{"formula": "Sn5S8Se2", "sg": "P-3m1", "case": "Ge_Sn center (site 1 of 3), on 1 of 15 sublattice sites", "xc": "rVV10", "substitution energy [eV]": 0.85}
{"formula": "CaZrMn4Si4", "sg": "P4/mmm", "case": "Ta substituting for Zr, 1 in 4", "xc": "hybrid DFT (HSE06)", "remark": "doubtful: it includes the strain energy of another functional's geometry", "substitution energy [eV]": 2.32}